Computed values

Calculations on MnCrVS3 (Cc) with DFT (r2SCAN) yield a maximum altermagnetic splitting ΔE_max of 0.34 eV, a mean altermagnetic band splitting of 0.069 eV and an energy of the lowest non-altermagnetic order relative to the lowest altermagnetic order of 2.7 meV per magnetic atom. With r2SCAN+U, we obtain for V4OF6 (P4/mmm) a maximum altermagnetic splitting ΔE_max of 0.70 eV, a mean altermagnetic band splitting of 0.273 eV and an energy of the lowest non-altermagnetic order relative to the lowest altermagnetic order of 3.3 meV per magnetic atom. With r2SCAN+U, we obtain for Ni3(OH)2F4 (Pmn21) a maximum altermagnetic splitting ΔE_max of 0.13 eV, a mean altermagnetic band splitting of 0.025 eV and an energy of the lowest non-altermagnetic order relative to the lowest altermagnetic order of 6.3 meV per magnetic atom. Calculations on Co2FeSb3O12 (I41md) with r2SCAN+U yield a maximum altermagnetic splitting ΔE_max of 0.40 eV and a mean altermagnetic band splitting of 0.099 eV. With DFT (r2SCAN), we obtain for LiCoCl3 (R3c) a maximum altermagnetic splitting ΔE_max of 0.14 eV and an energy of the lowest non-altermagnetic order relative to the lowest altermagnetic order of 13.4 meV per magnetic atom. With r2SCAN+U, we obtain for MnSnO3 (R3c) a maximum altermagnetic splitting ΔE_max of 0.14 eV, a mean altermagnetic band splitting of 0.033 eV and an energy of the lowest non-altermagnetic order relative to the lowest altermagnetic order of 4.5 meV per magnetic atom. Calculations on Co2SnSe4 (Pmn21) with DFT (r2SCAN) yield a maximum altermagnetic splitting ΔE_max of 0.21 eV, a mean altermagnetic band splitting of 0.031 eV and an energy of the lowest non-altermagnetic order relative to the lowest altermagnetic order of 8.3 meV per magnetic atom. With r2SCAN+U+rVV10, we obtain for Mn2FeCl6 (P21212) a maximum altermagnetic splitting ΔE_max of 0.39 eV, a mean altermagnetic band splitting of 0.087 eV and an energy of the lowest non-altermagnetic order relative to the lowest altermagnetic order of 4.9 meV per magnetic atom. With r2SCAN+U, we obtain for MgMnFeCl6 (Pnn2) a maximum altermagnetic splitting ΔE_max of 0.49 eV, a mean altermagnetic band splitting of 0.073 eV and an energy of the lowest non-altermagnetic order relative to the lowest altermagnetic order of 0.3 meV per magnetic atom. With r2SCAN+rVV10, we obtain for CuFe2O2F4 (P21/c) a maximum altermagnetic splitting ΔE_max of 0.25 eV, a mean altermagnetic band splitting of 0.036 eV and an energy of the lowest non-altermagnetic order relative to the lowest altermagnetic order of 15.6 meV per magnetic atom. With r2SCAN+rVV10, we obtain for CuFeBr4 (P-42c) a maximum altermagnetic splitting ΔE_max of 0.31 eV, a mean altermagnetic band splitting of 0.032 eV and an energy of the lowest non-altermagnetic order relative to the lowest altermagnetic order of 2.5 meV per magnetic atom. Calculations on NiTeO4 (I41md) with r2SCAN+U yield a maximum altermagnetic splitting ΔE_max of 0.56 eV, a mean altermagnetic band splitting of 0.114 eV and an energy of the lowest non-altermagnetic order relative to the lowest altermagnetic order of 0.5 meV per magnetic atom. With r2SCAN+U, we obtain for Fe4SiO5(PO4)F (C2) a maximum altermagnetic splitting ΔE_max of 0.31 eV, a mean altermagnetic band splitting of 0.114 eV and an energy of the lowest non-altermagnetic order relative to the lowest altermagnetic order of 6.7 meV per magnetic atom. Calculations on CrMoF6 (P21/c) with r2SCAN+U yield a maximum altermagnetic splitting ΔE_max of 0.06 eV, a mean altermagnetic band splitting of 0.014 eV and an energy of the lowest non-altermagnetic order relative to the lowest altermagnetic order of 1.0 meV per magnetic atom. With r2SCAN+U, we obtain for cotunnite-type MnF2 (Pnma) a maximum altermagnetic splitting ΔE_max of 0.05 eV, a mean altermagnetic band splitting of 0.007 eV and an energy of the lowest non-altermagnetic order relative to the lowest altermagnetic order of 1.2 meV per magnetic atom. Calculations on LiCo2F5 (I41/amd) with r2SCAN+U yield a maximum altermagnetic splitting ΔE_max of 0.29 eV, a mean altermagnetic band splitting of 0.052 eV and an energy of the lowest non-altermagnetic order relative to the lowest altermagnetic order of 2.1 meV per magnetic atom. Calculations on CuSO4 (Pnma) with DFT (r2SCAN) yield a maximum altermagnetic splitting ΔE_max of 0.14 eV, a mean altermagnetic band splitting of 0.019 eV and an energy of the lowest non-altermagnetic order relative to the lowest altermagnetic order of 1.5 meV per magnetic atom. Calculations on Cs2Cu4ClF11 (Pnn2) with DFT (r2SCAN) yield a maximum altermagnetic splitting ΔE_max of 0.11 eV, a mean altermagnetic band splitting of 0.017 eV and an energy of the lowest non-altermagnetic order relative to the lowest altermagnetic order of 12.2 meV per magnetic atom. With DFT (r2SCAN), we obtain for AgF2 (P41212) a maximum altermagnetic splitting ΔE_max of 0.20 eV, a mean altermagnetic band splitting of 0.063 eV and an energy of the lowest non-altermagnetic order relative to the lowest altermagnetic order of 4.2 meV per magnetic atom. With DFT (r2SCAN), we obtain for RbRu2O5F (I-4m2) a maximum altermagnetic splitting ΔE_max of 0.28 eV, a mean altermagnetic band splitting of 0.055 eV and an energy of the lowest non-altermagnetic order relative to the lowest altermagnetic order of 24.0 meV per magnetic atom. Calculations on TlMnCl3 (Pnma) with r2SCAN+U+rVV10 yield a maximum altermagnetic splitting ΔE_max of 0.13 eV, a mean altermagnetic band splitting of 0.012 eV and an energy of the lowest non-altermagnetic order relative to the lowest altermagnetic order of 5.4 meV per magnetic atom. Calculations on NiRuO2(OH)2 (Fdd2) with r2SCAN+U yield a maximum altermagnetic splitting ΔE_max of 0.27 eV, a mean altermagnetic band splitting of 0.045 eV and an energy of the lowest non-altermagnetic order relative to the lowest altermagnetic order of 0.0 meV per magnetic atom. Calculations on CoTeO3 (Pnma) with r2SCAN+U+rVV10 yield a maximum altermagnetic splitting ΔE_max of 0.13 eV, a mean altermagnetic band splitting of 0.024 eV and an energy of the lowest non-altermagnetic order relative to the lowest altermagnetic order of 0.5 meV per magnetic atom. With DFT (r2SCAN), we obtain for InOsO4 (I41md) a maximum altermagnetic splitting ΔE_max of 0.53 eV, a mean altermagnetic band splitting of 0.114 eV and an energy of the lowest non-altermagnetic order relative to the lowest altermagnetic order of 117.3 meV per magnetic atom.